First-principles data

Within HSE06 ΔSCF, an O atom (bonded to 1 Si at 1.62 Å, 1 Hf at 2.07 Å and 1 Zr at 2.45 Å; 3.1 Å from the defect's centre; 0.1 Å into the orthorhombic Hf0.5Zr0.5O2 from the interface) at an O vacancy with added F (charge -1; 0.7 Å into the orthorhombic Hf0.5Zr0.5O2 from the interface) in a stack of orthorhombic Hf0.5Zr0.5O2(100)/amorphous SiO2 stack (remark: atoms' shifts narrowly missed their lab check; one small model of the interface; the alloy is an ordered stand-in) is found to have a chemical shift of the O 1s line relative to its mean in defect-free orthorhombic Hf0.5Zr0.5O2 of -0.05 eV.
Ta on Hf's site next to a vacancy of Hf in HfZrO4 (Pc) (polar orthorhombic phase, Hf and Zr in alternate (001) planes, charge -3, atom: O with 1 Ta at 1.97 Å and 2 Zr at 2.10 to 2.23 Å, 2.0 Å from the defect) was studied in r2SCAN ΔSCF (remark: such values missed their lab check), where its O 1s binding energy shift with respect to the corresponding site in the pristine bulk equals -0.84 eV, its O 1s core-level shift with respect to the site-averaged pristine bulk value equals -0.61 eV, its initial-state contribution to the O 1s core-level shift relative to the same site in the perfect crystal equals -0.69 eV and its core-hole screening component of the oxygen 1s XPS chemical shift vs. the same crystallographic site in the defect-free crystal equals -0.15 eV.
Within LAK ΔSCF on r2SCAN geometries, an O atom (neighbours Ga at 1.99 Å (which has 5 O), In at 2.15 Å (5 O), In at 2.19 Å (4 O), In at 2.19 Å (3 O); 2.84 Å from the defect) at an O vacancy holding one H (charge -1; as H on metal; the missing O was bonded to 4 In; nearest metals In at 2.0 Å, In at 2.2 Å, In at 2.4 Å, In at 2.6 Å and Ga at 3.4 Å) in indium gallium oxide (amorphous, 2 In per 1 Ga) (remark: not checked against measurements; a learned potential made the glass; it may ionize in a larger cell; metals trap two of the electrons, and in HSE06 such forms are almost never as stable as charge +1; includes a lasting rearrangement of the glass; without the cell's charged background, about 0.2 eV higher per unit of positive charge) is found to have an oxygen 1s core-level binding energy minus its mean value in the film without defects of 0.08 eV.
An O atom (of a hydroxyl; neighbours Zn at 1.92 Å (which has 3 O), Zn at 2.06 Å (4 O), Ga at 2.22 Å (6 O); H at 0.968 Å; 0.97 Å from the defect) at an O vacancy holding two H (charge +2; as one H on metal and a hydroxyl; the missing O was bonded to 1 In, 1 Ga and 2 Zn; nearest metals Zn at 1.9 Å, Zn at 2.0 Å, Ga at 2.2 Å, In at 2.4 Å and Ga at 3.5 Å) in amorphous indium gallium zinc oxide with an atomic ratio of In:Ga:Zn = 1:4:1 was studied in HSE06 ΔSCF on r2SCAN geometries (remark: a learned potential made the glass; the structure isn't a minimum in HSE06; without the cell's charged background, about 0.2 eV higher per unit of positive charge), where its oxygen 1s core-level binding energy minus its mean value in the film without defects equals 1.53 eV.
An O atom (of a hydroxyl; neighbours Zn at 1.96 Å (which has 4 O), Zn at 2.01 Å (4 O), Zn at 2.09 Å (4 O); H at 0.974 Å; 0.97 Å from the defect) at an O vacancy holding two H (charge +2; as one H on metal and a hydroxyl; the missing O was bonded to 2 Ga and 1 Zn; nearest metals Ga at 1.8 Å, Zn at 2.2 Å, Ga at 2.9 Å, Zn at 3.1 Å and Ga at 3.2 Å) in amorphous Ga-Zn oxide (Ga:Zn = 1:1) was studied in r2SCAN ΔSCF (remark: a learned potential made the glass; without the cell's charged background, about 0.2 eV higher per unit of positive charge), where its oxygen 1s core-level binding energy minus its mean value in the film without defects equals 1.29 eV.
Within PBEsol ΔSCF on HSE06+D3(BJ) geometries, an O atom (bonded to 2 Si at 1.61 Å with an angle of 137°; 5.3 Å from the defect's centre; 6.5 Å into the amorphous SiO2 from the interface) at an O vacancy (charge 0; 1.8 Å into the amorphous SiO2 from the interface) in a stack of SiO2 (amorphous) on MoS2 (monolayer) (remark: atoms' shifts narrowly missed their lab check; one small model of the interface) is found to have an O 1s core-level shift (CLS) referenced to the same atom in the defect-free cell of -0.09 eV, an initial-state O 1s binding energy shift relative to the same atom in the defect-free structure of -0.07 eV and an O 1s chemical shift due to final-state effects, relative to the same atom in the defect-free system of -0.02 eV.
An O atom (bonded to 3 Zn at 1.96 to 2.04 Å and 1 In at 2.14 Å; 2.9 Å from the defect's centre; 2.8 Å into the amorphous InGaZn4O7 from the interface) at an O vacancy with added N (charge 0; spin moment 1 μB; 2.2 Å into the amorphous InGaZn4O7 from the interface) in a stack of bilayer of a-Al2O3 on top of a-InGaZn4O7 was studied in HSE06 ΔSCF (remark: atoms' shifts narrowly missed their lab check; one small model of the interface; the mean of any spin-split line), where its O 1s XPS peak shift toward higher binding energy from the average position inside the amorphous InGaZn4O7 before the defect is introduced equals -0.51 eV.
An O atom (bonded to 4 Hf at 2.14 to 2.25 Å; 3.6 Å from the defect's centre; 4.2 Å into the monoclinic HfO2(010) from the electrode's outer plane) at F on O's site (2.4 Å into the monoclinic HfO2(010) from the electrode's outer plane) in a stack of m-HfO2(010) between Pt(111) electrodes was studied in r2SCAN ΔSCF (remark: atoms' shifts narrowly missed their lab check; one small model of the interface; the shift's zero is unsure by a few tenths of an eV), where its ΔEB(O 1s) with respect to the mean EB 3 to 5.5 Å from the metal in monoclinic HfO2(010) without the defect equals 0.15 eV.
Within r2SCAN ΔSCF, Cu_Si in sinoite (Si2N2O) (charge -3, atom: O with 1 Si at 1.55 Å and 1 Cu at 2.03 Å, 2.0 Å from the defect) (remark: such values missed their lab check) is found to have an O 1s core-electron binding energy shift (ΔCEBE) relative to the pristine lattice of -4.90 eV, an O 1s BE shift due to initial-state effects, relative to the perfect lattice of -4.32 eV and a final-state relaxation contribution to the O 1s BE shift from the perfect-lattice value of -0.58 eV.
An O atom (bonded to 2 Si at 1.64 to 1.66 Å with an angle of 137°; 1.7 Å from the defect's centre; 1.9 Å into the amorphous SiO2 from the interface) at a Si dangling bond (backed by two O and one Si) (charge 0; spin moment 1 μB; 1.4 Å into the amorphous SiO2 from the interface) in a stack of SiO2 on Si(111) was studied in PBEsol ΔSCF on HSE06 geometries (remark: atoms' shifts narrowly missed their lab check; one small model of the interface; the mean of any spin-split line), where its O 1s core-level shift (CLS) referenced to the same atom in the defect-free cell equals -0.16 eV.
An O atom (neighbours Ga at 1.87 Å (which has 4 O), Ga at 1.89 Å (4 O), Zn at 2.10 Å (4 O); 2.52 Å from the defect) at an O vacancy with one H 3.9 Å away (charge -1; as H on metal; the missing O was bonded to 2 Ga and 1 Zn; the metals nearest to the vacant site are Zn at 1.2 Å, Ga at 1.8 Å, Ga at 2.2 Å, Zn at 3.1 Å and Zn at 3.6 Å) in amorphous In-Ga-Zn oxide (In:Ga:Zn = 1:3:2) was studied in HSE06 ΔSCF on r2SCAN geometries (remark: not checked against measurements; a learned potential made the glass; metals trap two of the electrons, and in HSE06 such forms are almost never as stable as charge +1; includes a lasting rearrangement of the glass; without the cell's charged background, about 0.2 eV higher per unit of positive charge), where its oxygen 1s core-level binding energy minus its mean value in the film without defects equals 0.20 eV.
Within r2SCAN ΔSCF on HSE06+D3(BJ) geometries, an O atom (bonded to 2 Hf at 1.92 to 1.98 Å with an angle of 116°; 2.4 Å from the defect's centre; 1.2 Å into the amorphous HfO2 from the interface) at an O vacancy (charge +1; spin moment 1 μB; 3.2 Å into the amorphous HfO2 from the interface) in a stack of amorphous HfO2 on monolayer WS2 (remark: atoms' shifts narrowly missed their lab check; one small model of the interface; the mean of any spin-split line) is found to have an O 1s XPS peak shift toward higher binding energy from the average position inside the amorphous HfO2 before the defect is introduced of -0.43 eV.